Na2MgZnAs2 [P-4m2], under biaxial strain of +1% in the (001) plane
functional: GGA-PBEsol
strain normal to the (001) plane: -0.577 %